First-principles data

Task: estimate the harmonic transition-state theory on rev-vdW-DF2 result for the dissociation of TaNI₄* into TaNI₃* and I* on N-terminated ε-TaN(101̄1) (remark: this method missed its lab check on barriers).
Answer: log10 of the reverse rate constant in s⁻¹ at 300 °C, per site at unit coverages 0.0

Q: What does r2SCAN give for an O atom (bonded to 3 In and 1 Zn; 3.40 Å from the defect) at an O vacancy holding two H (charge +2; as one H on metal and a hydroxyl; the missing O was bonded to 3 In; nearest metals In at 1.9 Å, In at 2.2 Å, In at 2.7 Å, In at 3.1 Å and In at 3.3 Å) in amorphous oxide of In and Zn in the atomic ratio 5:1 (remark: not checked against measurements; a learned potential made the glass; without the cell's charged background, about 0.2 eV higher per unit of positive charge; with the core hole its sign may differ)?
A: The initial-state ΔBE(O 1s) vs. the O mean in the defect-free film is 0.82 eV and the O 1s binding energy shift in the initial-state approximation, relative to the same atom without the defect is 0.70 eV.